β-Si3N4(0001) with 6.0 NH2 and 6.0 NH per nm², etch step (*N)SiF3 + H(g) → *N• + SiHF3(g) (H• breaking the last Si-N back bond, from the Si side; once the site has reacted with 2 HF), 1.50 nm² cell by r2SCAN+rVV10 (remark: the saddle covers only a later part of the step) -> Si-H distance at the transition state (a bond that the reaction forms) 1.48 Å, Si-N distance at the transition state (a bond that the reaction breaks) 2.33 Å
Mo(110) with 0.5 ML O in threefold hollows, (2×1), band of the Mo-N stretch of NH2 bonded to Mo and N (mixed with the skeletal bend at NH bonded to two Mo and N; one mode per cell) at the reacting site after the step N2H4 → NHNH2* + H* (N2H4 dissociates at a bond to H), in-plane cell area of 1.1 nm² by r2SCAN+rVV10 (remark: such values missed their lab check in r2SCAN+rVV10; the product may have lower forms) -> harmonic wavenumber 403 cm-1, harmonic wavenumber with D in place of H 372 cm-1
polar Pca2₁ phase of Hf$_{0.5}$Zr$_{0.5}$O$_{2}$ with 6.25 cat.% Al and H on 3.12% of anion sites, zero pressure, one Hf$_{15}$Zr$_{15}$Al$_{2}$O$_{62}$H$_{2}$ SQS by LDA (remark: not checked against measurements) -> mean optical permittivity 5.27
ZrHfO$_{4}$ [Pc, #7], Sc on the Hf site, total magnetization (μB): 1 for q = 0, 0 for q = -1 by DD-r2SCAN (remark: the same atoms are lower as another defect) -> mass-weighted displacement ΔQ between the charge states (0/-1) 2.81 amu^½ Å, largest displacement of an atom between the charge states (0/-1) 0.17 Å